First-principles data

| Compound | Method | Remark | E$_{TS}$ − E$_{IS}$, with the adsorbed reactant as initial state [eV] |
|---|---|---|---|
| SiH$_{2}$N(C(CH$_{3}$)(NCH$_{3}$))(CH$_{3}$)_ad → SiHN(C(CH$_{3}$)(NCH$_{3}$))(CH$_{3}$)_ad + H_ad at the silicon-terminated (011) surface of MnP-structured RhSi (b < a < c) | rev-vdW-DF2 | this method missed its lab check | 0.27 |